Simulation summary

Calculations on BaCaCoNaN (space group Imma) with DFT (PBEsol) yield a density of states within about 0.4 eV of the Fermi energy of 0.565 states/eV per atom, a modulus of rigidity (Hill average) of 27.22 GPa, a Young's modulus E in the Hill approximation of 69.20 GPa, a highest zone-center phonon frequency of the computed cell of 744.6 cm^-1, a Poisson's ratio (Hill) of 0.271 and an isotropic aggregate VP of 4.531 km/s. With DFT (r2SCAN), we obtain for the neutral point defect Vac_Ru (site 2 of 2) in Ru₄Pt₃ (space group I4/mmm) (35 atoms per supercell) a density of states within about 0.4 eV of the Fermi energy of 0.935 states/eV per atom. With v2-sregTM, we obtain for the point defect Zn_Be (11-fold site) in Be₄B (space group P4/nmm) (x_Zn = 12.5%) a density of states within about 0.4 eV of the Fermi energy of 0.101 states/eV per atom. With optB88-vdW, we obtain for the neutral point defect Sn_Au in AuCuNi₃Sn₂ (space group P1) (35 atoms per supercell) a density of states within about 0.4 eV of the Fermi energy of 0.652 states/eV per atom. Calculations on the point defect Ge_In (next to 3 Cu and 7 Ni) in Ni₅Cu₃In₄ (space group P2/m) (1 of 8 replaced) with r2SCAN-L yield a density of states within about 0.4 eV of the Fermi energy of 0.516 states/eV per atom. Calculations on FeIr₄ZnGa₂ (space group P4/mmm) with DFT (r2SCAN) yield a density of states within about 0.4 eV of the Fermi energy of 0.202 states/eV per atom, a spin polarisation near the Fermi level of 13.19 % and a highest spin magnetic moment among all atomic sites of 3.441 Bohr magnetons. With DFT (PBEsol), we obtain for the point defect Al_Ni (site 3 of 5) in SrLaNi₁₀ (space group Pmmm) (1 of 20 replaced) a density of states within about 0.4 eV of the Fermi energy of 1.205 states/eV per atom, a spin polarisation near the Fermi level of -24.60 %, a net spin magnetisation per cell of 4.587 Bohr magnetons and a highest spin magnetic moment among all atomic sites of 0.359 Bohr magnetons. With DFT (r2SCAN), we obtain for Mg₃Pd (space group P6₃cm) a density of states within about 0.4 eV of the Fermi energy of 0.408 states/eV per atom. Calculations on B substituting for C (site 3 of 5) in Si6C5Ge (space group Pm) (1 in 10) with hybrid DFT (HSE06) yield a density of states within about 0.4 eV of the Fermi energy of 0.024 states/eV per atom. Calculations on a neutral Ru vacancy (5-fold site) in Zr2Ru12Si7 (space group P-6) (42-atom cell) with DFT (r2SCAN) yield a density of states within about 0.4 eV of the Fermi energy of 0.717 states/eV per atom. Calculations on the neutral point defect Mo_Ta in TaMo₄ (space group I4/mmm) (25 atoms per supercell) with DFT (PBEsol) yield a density of states within about 0.4 eV of the Fermi energy of 0.536 states/eV per atom. With DFT (PBEsol), we obtain for SnGeSi5C3 (space group Cm) a density of states within about 0.4 eV of the Fermi energy of 0.130 states/eV per atom and a mixing enthalpy with respect to Cm SnGeSi₈ and Cm SnGeC₈ of -110.6 meV per atom. Calculations on Ti2GaC MAX phase (space group P63/mmc) with r2SCAN+SOC yield a density of states within about 0.4 eV of the Fermi energy of 0.357 states/eV per atom. Calculations on SbAs₃Ag₄Se₈ (space group R3̄m) with DFT-LDA yield a density of states within about 0.4 eV of the Fermi energy of 0.191 states/eV per atom. With DFT (PBEsol), we obtain for the point defect Os_Co in Ca₂CoNiN₂ (space group Pmmm) (1 of 4 replaced) (remark: doubtful) a density of states within about 0.4 eV of the Fermi energy of 0.538 states/eV per atom, a spin polarisation near the Fermi level of -13.03 %, a net spin magnetisation per cell of 0.316 Bohr magnetons and a highest spin magnetic moment among all atomic sites of 0.887 Bohr magnetons. With optB88-vdW, we obtain for Sn₂Si₆C₅Ge₃ (space group Pm) a density of states within about 0.4 eV of the Fermi energy of 0.162 states/eV per atom. Calculations on the neutral point defect Vac_C (site 2 of 2) in Zr₅C₄N (space group C2/m) (30 atoms per supercell) with HISS yield a density of states within about 0.4 eV of the Fermi energy of 0.171 states/eV per atom. Calculations on the point defect Te_Se (site 8 of 8) in TaW₂MoSe₈ (space group Cm) (x_Te = 3.12%) with r2SCAN+D3(BJ) yield a density of states within about 0.4 eV of the Fermi energy of 0.231 states/eV per atom. Calculations on the neutral point defect Co_Cu in CoCuO₃ (space group R3̄) (40 atoms per supercell) with hybrid DFT (HSE06) yield a density of states within about 0.4 eV of the Fermi energy of 0.002 states/eV per atom, a net spin magnetisation per cell of 14 Bohr magnetons and a highest spin magnetic moment among all atomic sites of 1.022 Bohr magnetons. With hybrid DFT (HSE06), we obtain for AgIn₄Bi (space group Pm) a density of states within about 0.4 eV of the Fermi energy of 0.364 states/eV per atom. With hybrid DFT (HSE06), we obtain for the point defect Cd_Sb in Zr₁₀AlSnSb₄ (space group I422) (x_Cd = 25%) a density of states within about 0.4 eV of the Fermi energy of 0.593 states/eV per atom. Calculations on Ti3Mn5 (space group Im-3m) with mTASK yield a density of states within about 0.4 eV of the Fermi energy of 0.674 states/eV per atom. With HSE12, we obtain for Li5ZnCu (space group C2) a density of states within about 0.4 eV of the Fermi energy of 0.305 states/eV per atom. Calculations on the neutral point defect Vac_Sn (next to 5 Sb and 1 Te) in Sn₄Sb₃Te (space group Cmmm) (32 atoms per supercell) with hybrid DFT (HSE06) yield a density of states within about 0.4 eV of the Fermi energy of 0.423 states/eV per atom. Calculations on MgIr₂In (space group Fm3̄m) with BEEF-vdW yield a density of states within about 0.4 eV of the Fermi energy of 0.374 states/eV per atom. Calculations on the point defect Au_Pd (site 2 of 4) in Pd₉Cu₂Bi (space group P4/mmm) (1 of 18 replaced) with hybrid DFT (HSE06) yield a density of states within about 0.4 eV of the Fermi energy of 0.485 states/eV per atom. With DFT (r2SCAN), we obtain for the point defect Mg_Zn in Mn₆ZnGeN₂ (space group P4/mmm) (1 of 4 replaced) (remark: doubtful) a density of states within about 0.4 eV of the Fermi energy of 0.504 states/eV per atom, a spin polarisation near the Fermi level of -48.21 %, a net spin magnetisation per cell of 56.54 Bohr magnetons and a highest spin magnetic moment among all atomic sites of 3.362 Bohr magnetons. With HISS, we obtain for the point defect Li_Nb (7-fold site) in Nb₅Se₄ (space group I4/m) (1 of 15 replaced) a density of states within about 0.4 eV of the Fermi energy of 0.318 states/eV per atom. With vdW-DF-C09, we obtain for BaCu3O4 (space group Cmmm) a density of states within about 0.4 eV of the Fermi energy of 0.361 states/eV per atom and a highest spin magnetic moment among all atomic sites of 0.001 Bohr magnetons. With MVS, we obtain for a neutral Nb interstitial in K2NbCl6 (space group P-3m1) (27-atom cell) a density of states within about 0.4 eV of the Fermi energy of 0.570 states/eV per atom. With DFT (r2SCAN), we obtain for a neutral Ru-on-La antisite (17-fold site) in La3Ru2Zn9 (space group C2/m) (28-atom cell) a density of states within about 0.4 eV of the Fermi energy of 0.554 states/eV per atom. With r2SCAN-L, we obtain for Cr2Al3 (space group P4132) a density of states within about 0.4 eV of the Fermi energy of 0.771 states/eV per atom.